Calculated properties

| Formula | Symmetry | Theory | Result |
|---|---|---|---|
| SbAsOS<sub>2</sub> | P2<sub>1</sub>/c | r2SCAN, averaged at 300 K | average effective mass of holes 1.10 m_e |
| CsCl-type CsH | Pm-3m | r2SCAN, averaged at 300 K | average effective mass of holes 0.58 m_e |
| Rb<sub>2</sub>BiInBr<sub>6</sub> | I4/m | r2SCAN+rVV10, averaged at 300 K | average effective mass of holes 0.17 m_e |
| Hg<sub>3</sub>Se<sub>2</sub>Cl<sub>2</sub> | I2<sub>1</sub>3 | r2SCAN+rVV10, averaged at 300 K | average effective mass of holes 2.02 m_e |
| Li<sub>5</sub>AgAs<sub>2</sub> | R-3m | a calculation of effective masses (r2SCAN on HSE06's structure, without spin-orbit coupling) | average effective mass of holes 0.62 m_e; m*<sub>DOS</sub>,e 1.25 m_e; lightest principal electron mass 0.37 m_e; effective electron mass m<sub>n</sub>* in the direction of largest mass 0.38 m_e; energy separation to the next conduction band at the CBM 2.53 eV; m*<sub>DOS</sub>,h 1.78 m_e |
| RbLiCdO<sub>2</sub> | C2/m | r2SCAN, averaged at 300 K | average effective mass of holes 2.53 m_e |
| Hg<sub>4</sub>SiS<sub>6</sub> | Cc | a calculation of effective masses (r2SCAN on HSE06's structure, without spin-orbit coupling) | average effective mass of holes 1.93 m_e; m*<sub>DOS</sub>,e 0.14 m_e; lightest principal electron mass 0.13 m_e; effective electron mass m<sub>n</sub>* in the direction of largest mass 0.16 m_e; energy separation to the next conduction band at the CBM 1.48 eV; m*<sub>DOS</sub>,h 3.62 m_e |
| BaSrHfSnO<sub>6</sub> | F-43m | a calculation of effective masses (r2SCAN on HSE06's structure, without spin-orbit coupling) | average effective mass of holes 1.98 m_e; m*<sub>DOS</sub>,e 0.37 m_e; lightest principal electron mass 0.38 m_e; effective electron mass m<sub>n</sub>* in the direction of largest mass 0.38 m_e; energy separation to the next conduction band at the CBM 0.66 eV; m*<sub>DOS</sub>,h 6.16 m_e |
| ScInS<sub>2</sub>Cl<sub>2</sub> | Pmmn | r2SCAN, averaged at 300 K | average effective mass of holes 0.89 m_e |
| Ba2BiBr | R-3m | r2SCAN+rVV10, averaged at 300 K | average effective mass of holes 1.69 m_e |
| Ba<sub>3</sub>PbSe<sub>4</sub> | Pm-3m | r2SCAN+rVV10, averaged at 300 K | average effective mass of holes 0.40 m_e |
| Zn<sub>2</sub>BeTe<sub>3</sub> | Cc | r2SCAN, averaged at 300 K | average effective mass of holes 0.508 m_e |
| TlSbO<sub>3</sub> | R-3 | a calculation of effective masses (r2SCAN on HSE06's structure, without spin-orbit coupling) | average effective mass of holes 1.04 m_e; m*<sub>DOS</sub>,e 0.50 m_e; lightest principal electron mass 0.47 m_e; effective electron mass m<sub>n</sub>* in the direction of largest mass 0.64 m_e; energy separation to the next conduction band at the CBM 2.70 eV; m*<sub>DOS</sub>,h 1.64 m_e |
| Rb2Cd2Si2O7 | P-31m | r2SCAN, averaged at 300 K | average effective mass of holes 2.25 m_e |
| KBaBi | Pnma | a calculation of effective masses (r2SCAN on HSE06+D3's structure, without spin-orbit coupling) | average effective mass of holes 0.41 m_e; m*<sub>DOS</sub>,e 0.47 m_e; lightest principal electron mass 0.20 m_e; effective electron mass m<sub>n</sub>* in the direction of largest mass 1.11 m_e; energy separation to the next conduction band at the CBM 0.07 eV; m*<sub>DOS</sub>,h 0.63 m_e |
| Bi2ZnTiO6 | I4mm | r2SCAN, averaged at 300 K | average effective mass of holes 2.05 m_e |
| Ca<sub>2</sub>SnAsBr<sub>5</sub> | P3m1 | r2SCAN+rVV10, averaged at 300 K | average effective mass of holes 0.77 m_e |
| IrSeBr | F-43m | r2SCAN+rVV10, averaged at 300 K | average effective mass of holes 1.489 m_e |
| K<sub>2</sub>AuScI<sub>6</sub> | P4/mmm | r2SCAN+rVV10, averaged at 300 K | average effective mass of holes 0.68 m_e |
| Mn3As2 | P21/m | r2SCAN+rVV10, averaged at 300 K | average effective mass of holes 0.68 m_e |
| BaHfN<sub>2</sub> | P4/nmm | r2SCAN+rVV10, averaged at 300 K | average effective mass of holes 0.84 m_e |
| Al<sub>5</sub>SbAs<sub>4</sub> | Imm2 | r2SCAN+rVV10, averaged at 300 K | average effective mass of holes 0.35 m_e |
| Ca<sub>5</sub>Si<sub>2</sub>N<sub>6</sub> | C2/m | r2SCAN, averaged at 300 K | average effective mass of holes 1.71 m_e |
| Sr<sub>2</sub>ZnTeO<sub>6</sub> | C2/m | r2SCAN, averaged at 300 K | average effective mass of holes 1.88 m_e |
| Cd<sub>7</sub>In<sub>2</sub>Te<sub>10</sub> | C2 | r2SCAN+rVV10, averaged at 300 K | average effective mass of holes 0.94 m_e |
| InGa<sub>3</sub>Te<sub>4</sub> | R3m | a calculation of effective masses (r2SCAN on HSE06+D3's structure, without spin-orbit coupling) | average effective mass of holes 0.23 m_e; m*<sub>DOS</sub>,e 0.58 m_e; lightest principal electron mass 0.24 m_e; effective electron mass m<sub>n</sub>* in the direction of largest mass 0.25 m_e; energy separation to the next conduction band at the CBM 0.51 eV; m*<sub>DOS</sub>,h 0.38 m_e |
| RhPoBr | C2/m | r2SCAN+rVV10, averaged at 300 K | average effective mass of holes 0.99 m_e |
| PbGeO<sub>3</sub> | R-3 | r2SCAN, averaged at 300 K | average effective mass of holes 0.95 m_e |
| Mn<sub>3</sub>GeSeS<sub>3</sub> | R3m | r2SCAN+rVV10, averaged at 300 K | average effective mass of holes 0.11 m_e |
| AgGaTeSe | Cc | r2SCAN+rVV10, averaged at 300 K | average effective mass of holes 0.39 m_e |
| GaPBr | P-3m1 | r2SCAN+rVV10, averaged at 300 K | average effective mass of holes 0.74 m_e |
| Hg<sub>2</sub>MoO<sub>4</sub> | P2/c | r2SCAN+rVV10, averaged at 300 K | average effective mass of holes 0.96 m_e |